Calculated properties

Calculations on Si67H33 glass (density 2.074 g/cm³) with r2SCAN+rVV10 (remark: a learned potential made the glass) yield a Cahill-Pohl minimum thermal conductivity at 300 K of 1.1 W/(m·K), a Cahill-Pohl lower limit to the thermal conductivity at high T of 1.3 W/(m·K), a longitudinal wave velocity of 6.83 km/s and a shear-wave velocity VS of 3.81 km/s.

Calculations on 87.6SiO2–12.4La2O3 glass (mol%) with r2SCAN+rVV10 (remark: a learned potential made the glass) yield an ion-clamped dielectric constant of 2.64 and a static dielectric constant κ of 7.73.

Calculations on 61.3ZrO2–22.7Bi2O3–16TiO2 glass (mol%) with r2SCAN+rVV10 (remark: a learned potential made the glass) yield a mass density (ρ) of 6.53 g/cc.

Calculations on 65Al2O3–35Ta2O5 glass (mol%) with r2SCAN+rVV10 (remark: a learned potential made the glass; this method failed its lab check; its conductivities tend to be low) yield an Allen-Feldman thermal conductivity at 600 K of 1.03 W/(m·K).

With r2SCAN+rVV10, we obtain for amorphous Ge48S47Se5 (remark: a learned potential made the glass; this method failed its lab check; its conductivities tend to be low) an Allen-Feldman thermal conductivity at 100 K of 0.201 W/(m·K), an Allen-Feldman thermal conductivity at 150 K of 0.224 W/(m·K), an Allen-Feldman thermal conductivity at 200 K of 0.236 W/(m·K), an Allen-Feldman thermal conductivity at 250 K of 0.242 W/(m·K), an Allen-Feldman thermal conductivity at 400 K of 0.250 W/(m·K) and an Allen-Feldman thermal conductivity at 500 K of 0.252 W/(m·K).

With r2SCAN+rVV10, we obtain for Si0.58Y0.37Al0.05O1.415N0.25 glass (remark: a learned potential made the glass) a constant-volume specific heat (harmonic approximation, 100 K) of 0.214 kJ/(kg K), a constant-volume specific heat (harmonic approximation, 150 K) of 0.333 kJ/(kg K), a constant-volume specific heat (harmonic approximation, 200 K) of 0.429 kJ/(kg K), a constant-volume specific heat (harmonic approximation, 250 K) of 0.506 kJ/(kg K), a constant-volume specific heat (harmonic approximation, 300 K) of 0.568 kJ/(kg K) and a constant-volume specific heat (harmonic approximation, 400 K) of 0.658 kJ/(kg K).

With r2SCAN+rVV10, we obtain for amorphous Ge30Ga25Sn25W20 oxide (remark: a learned potential made the glass; this method failed its lab check; its conductivities tend to be low) an Allen-Feldman thermal conductivity at 600 K of 0.632 W/(m·K).

Calculations on non-crystalline Mg40B21Ti21Zr18 with DFT-r2SCAN (remark: a learned potential made the glass; the alloy has partly unmixed; this method failed its lab check) yield a thermal conductivity κ at 100 K of 1.66 W/(m·K), a thermal conductivity κ at 150 K of 2.37 W/(m·K), a thermal conductivity κ at 200 K of 3.03 W/(m·K), a thermal conductivity κ at 250 K of 3.67 W/(m·K), a thermal conductivity κ at 400 K of 5.56 W/(m·K) and a thermal conductivity κ at 500 K of 6.84 W/(m·K).

With r2SCAN+rVV10, we obtain for amorphous Sb25As14Se61 (remark: a learned potential made the glass) a mass density (ρ) of 4.953 g/cc, a modulus of elasticity of 17.316 GPa, a bond length averaged over all bonds of 2.566 Å and a formation energy of -0.124 eV/atom.

With DFT-HSE06, we obtain for B at the Si position in Hf18.18Si18.18O45.45N18.18 glass (remark: this method failed its lab check in oxides; a learned potential made the glass) a CTL standard deviation across sites, (0/-1), relative to E_VBM of 0.32 eV.

With DFT-r2SCAN, we obtain for Sn at the Ti position in Ti33.33O66.67 glass (mean over sites, Fermi level at the valence band's top, against grey Sn and ω-Ti) (remark: the same calculation in HSE06 failed its lab check; a learned potential made the glass) a formation energy in charge state +1 of 4.66 eV, a formation energy in charge state 0 of 4.98 eV, a formation energy in charge state -1 of 7.91 eV and a formation energy in charge state -2 of 11.03 eV.

With DFT-r2SCAN, we obtain for non-crystalline Ni61Si33Ta6 (remark: a learned potential made the glass; some cells are partly ordered) a constant-volume specific heat (harmonic approximation, 500 K) of 0.427 kJ/(kg K) and a constant-volume specific heat (harmonic approximation, 600 K) of 0.433 kJ/(kg K).